DFT results

CS2 [Cmce, #64], at p = 1.5 GPa; DFT-LDA; softest optical mode frequency at q = 0 (negative if unstable) 74.39 1/cm
BaCu2GeSe4 [I222], -1.5% biaxial strain in the (001) plane; r2SCAN+rVV10; strain energy 2.809 meV/atom; average in-plane stress (tensile positive) -1.185 GPa
CdHg3Se4 [P-43m, #215]; Stillinger-Weber (force field); cell volume per atom 28.0 Å³ per atom
ZnCdTe2 [Pmc21]; LDA+U (remark: doubtful); direction-averaged optical dielectric constant 8.710; n_avg (long-wavelength limit, mean over directions) 2.951
C2N2S2Sn [P-1, #2]; r2SCAN+rVV10; softest optical mode frequency at q = 0 (negative if unstable) 41.02 1/cm
Pd3Rh [Pm-3m, #221]; GGA-PBEsol; N(E) within ~0.2 eV of E_F 1.832 states/eV per atom; polarization-averaged intraband plasma energy 7.508 eV; (ρλ)_avg over directions 4.128 10⁻¹⁶ Ω m²
Ti3W [Cmcm]; HSE (remark: doubtful: it relaxed to a cell whose proportions differ from the given one's by over 8%); calculated bandgap energy 0.00 eV
ZrSnBr8 [P2]; r2SCAN+D3(BJ); softest optical mode frequency at q = 0 (negative if unstable) 31.40 1/cm
KSePS [Cc]; AM05; cell volume per atom 30.5 Å³ per atom
AlNaS2 [I-42d, #122], in the unit cell of AgAlS2; GGA-PBEsol; calculated bandgap energy 3.72 eV
KNbO6Y2 [C2/m, #12]; HSE; cell volume per atom 13.9 Å³ per atom
MgHfAg4 [Cmmm]; r2SCAN+SOC; N(E) within ~0.4 eV of E_F 0.364 states/eV per atom